Computed values

ordered ZnS0.75Te0.25 [Cm, no. 8] / MACE-MPA-0 (machine-learned potential) / lowest optical phonon at the zone centre (negative if imaginary): 55.79 cm⁻¹
TiGeO4 [Cmmm, no. 65], +1% biaxial strain in the (010) plane, other dimensions held / PBEsol / lowest optical phonon at the zone centre (negative if imaginary): 30.57 cm⁻¹
ordered Mg0.2Zn0.8O [I-4m2, no. 119], -1.5% biaxial strain in the (100) plane / SevenNet-0 (machine-learned potential) / volume: 12 Å³ per atom
AlCl3 (aluminum chloride) [Pm-3m, no. 221] / PBE / lowest optical phonon at the zone centre (negative if imaginary): -50.77 cm⁻¹ / mean electronic relative permittivity: 3.533
B6N5P [R3, no. 146], -3.6% biaxial strain in the (0001) plane, other dimensions held / HSE06@PBE / calculated band gap: 4.3 eV
hexagonal Ni2In, at 6 GPa / r2SCAN / lattice constant a: 4.222 Å / lattice constant c: 5.121 Å / density: 9.753 g/cm³ / mean distance to the nearest neighbour: 2.479 Å [experimental value: Ni2In (Ni2In type, P63/mmc) at ambient pressure: a = 4.179, c = 5.131 Å (β form)]
Mg5Zn2O7 [R-3m, no. 166], +4.5% uniaxial strain along [11-20] / SevenNet-l3i5 (machine-learned potential) / energy relative to the unstrained cell: 12.57 meV/atom / uniaxial stress, positive in tension: 8.901 GPa
VS2 (vanadium disulfide), free-standing 2D crystal, on the lattice of SnS2 / optB88-vdW / net moment: 0.3 μB per atom
ordered Al0.25Ga0.75P [P-43m, no. 215], -1.5% biaxial strain in the (001) plane / PBEsol / volume: 20 Å³ per atom
In2GaAlSe6 [Cm] / PBE+D3 (remark: doubtful: it includes the strain energy of another functional's geometry) / energy of formation: -0.6 eV per atom
zinc-blende Si0.5Ge0.5 [F-43m, no. 216] / GFN1-xTB (tight binding) / volume: 23 Å³ per atom
InBNP [P3m1, no. 156] / PBE+D3 / bulk modulus: 131 GPa
LuYAl2O6 [P4/mmm, no. 123], at 4.5 GPa / HSE06@PBE / calculated smallest direct gap: 5.535 eV
Ba3Ti2SnO9 [Pmm2, no. 25] / PBE+U / calculated smallest direct gap: 2.717 eV
β-Ga2O3 [C2/m], +3% biaxial strain in the (001) plane / PBE0@PBE / calculated smallest direct gap: 4.225 eV [experimental value: unstrained Ga2O3 (β, monoclinic, C2/m): smallest direct gap = 4.76 eV]
Sn3ZrS4Se4 [P-3m1, no. 164] / HSE06@PBE / calculated band gap: 1.3 eV